Calculations on BVO4 [Cmmm, no. 65] with TPSS (remark: doubtful: the gap is so narrow that the bands may be crossed or inverted) yield a calculated band gap of 0.14 eV.
Calculations on Pb2GaNbO6 [P4/mmm, no. 123] with mBJ yield a calculated band gap of 1.80 eV.